First-principles data

At the r2SCAN molecular dynamics level, one impact of a neutral 50 eV Ar atom on α-cristobalite SiO2(101) slab bearing 4.9 fluorine atoms per square nanometer (incidence along the surface normal, impact parameter 0.67 Å with respect to F at height 0.9 Å and 1.21 Å with respect to Si at depth 0.6 Å, surface temperature 0 K, depth counted downward from the top host atom) (remark: one trajectory, not a mean) shows a kinetic energy of the slab (at 0.8 fs) of 0.00 eV, a kinetic energy of the slab (at 5 fs) of 0.00 eV, a kinetic energy of the slab (at 9.2 fs) of 0.03 eV, a kinetic energy of the slab (at 13.4 fs) of 1.50 eV, a kinetic energy of the slab (at 16.1 fs) of 6.50 eV and a kinetic energy of the slab (at 19.2 fs) of 13.13 eV.
According to DD-PBE0 on HSE06 geometries, a Sc–vacancy defect pair (ScHf–VO) in m-hafnium(IV) oxide (charge +2, spin 1/2, on the O site with 3 Hf at a mean 2.08 Å, about C1 symmetry, nucleus: Sc with 6 O at 2.04 to 2.17 Å, part of the defect, 2.17 Å from the atom with the most spin) (remark: not checked against measurements) has a quadrupole coupling eQVzz/h of ⁴⁵Sc of -31.2 MHz.